Simulation summary

Crystal & Symmetry & Theory & La 5d partial density of states at the Fermi level per eV per La atom & La 4f partial density of states at the Fermi level per eV per La atom & Ga 4s partial density of states at the Fermi level per eV per Ga atom & Ga 4p partial density of states at the Fermi level per eV per Ga atom \\
\hline
LaGa2 & P6/mmm & DFT (r2SCAN) & 0.86 & 0.060 & 0.008 & 0.20 \\